Task: estimate the LAK on r²SCAN geometries result for an O vacancy holding one H (charge 0; with one electron trapped on metals) in amorphous In-Ga oxide (In:Ga = 1:2) (remark: not checked against measurements; a learned potential made the glass; such forms are almost never the stable ones; some sites may ionize in a larger cell; some sites have a separate and much higher structure than the next lower charge's).
Answer: site-averaged root-mean-square width of the overall ESR hyperfine envelope from In, Ga and H nuclei (22 sites) 286.2 mT, rms width of the whole ESR spectrum from In, Ga and H hyperfine splittings (smallest of 22 sites) 72.2 mT, largest overall EPR linewidth (standard deviation) from In, Ga and H hyperfine interactions across 22 sites 953.0 mT and standard deviation (1σ) across 22 sites of the overall rms ESR linewidth from In, Ga and H hyperfine coupling 268.7 mT

Task: estimate the LAK on r²SCAN geometries result for an O vacancy (charge +1; the missing O was bonded to 3 Ga; nearest metals Ga at 1.6 Å, Ga at 2.1 Å, Ga at 2.2 Å, Ga at 3.1 Å and Zn at 3.3 Å) in amorphous Ga-Zn oxide (Ga:Zn = 2:1) (remark: not checked against measurements; a learned potential made the glass; this form is never the stable one in HSE06).
Answer: root-mean-square width of the entire electron spin resonance spectrum arising from indium, gallium and hydrogen hyperfine interactions 89.9 mT, standard deviation σ of the entire In, Ga and H hyperfine pattern in ESR after removing the nucleus with the largest contribution 9.8 mT and effective fraction of the ~170-atom cell over which the spin is delocalised (participation ratio) 0.037

Task: estimate the r2SCAN meta-GGA result for an O vacancy holding one H (charge 0; as H on metal; the missing O was bonded to 4 Zn; nearest metals Zn at 1.9 Å, Zn at 2.1 Å, Zn at 2.1 Å, Zn at 2.7 Å and Zn at 3.3 Å) in amorphous In-Zn-O with In:Zn = 1:3 (remark: not checked against measurements; a learned potential made the glass; the structure isn't a minimum in HSE06; it may ionize in a larger cell; this form is never the stable one in HSE06).
Answer: root-mean-square width of the entire electron spin resonance spectrum arising from indium, gallium and hydrogen hyperfine interactions 16.9 mT, standard deviation σ of the entire In, Ga and H hyperfine pattern in ESR after removing the nucleus with the largest contribution 11.6 mT and effective fraction of the ~150-atom cell over which the spin is delocalised (participation ratio) 0.067

Task: estimate the LAK on r²SCAN geometries result for an O vacancy with one H 2.6 Å away (charge 0; as H on metal; the missing O was bonded to 3 In and 1 Zn; the metals nearest to the vacant site are In at 1.8 Å, Zn at 1.9 Å, In at 2.2 Å, In at 2.7 Å and In at 3.4 Å) in amorphous In-Zn-O with In:Zn = 2:1 (remark: not checked against measurements; a learned potential made the glass; the structure isn't a minimum in HSE06; it may ionize in a larger cell; this form is never the stable one in HSE06).
Answer: root-mean-square width of the entire electron spin resonance spectrum arising from indium, gallium and hydrogen hyperfine interactions 189.1 mT, standard deviation σ of the entire In, Ga and H hyperfine pattern in ESR after removing the nucleus with the largest contribution 14.9 mT and effective fraction of the ~170-atom cell over which the spin is delocalised (participation ratio) 0.053

Task: estimate the LAK on r²SCAN geometries result for an O vacancy holding one H (charge 0; as H on metal; the missing O was bonded to 2 Ga and 1 Zn; nearest metals Zn at 1.6 Å, Ga at 1.9 Å, Ga at 2.7 Å, Zn at 2.8 Å and Zn at 3.6 Å) in amorphous InGaZnO4 of low density (5.24 g/cm³) (remark: not checked against measurements; a learned potential made the glass; this form is never the stable one in HSE06).
Answer: root-mean-square width of the entire electron spin resonance spectrum arising from indium, gallium and hydrogen hyperfine interactions 108.0 mT, standard deviation σ of the entire In, Ga and H hyperfine pattern in ESR after removing the nucleus with the largest contribution 5.5 mT and effective fraction of the ~170-atom cell over which the spin is delocalised (participation ratio) 0.032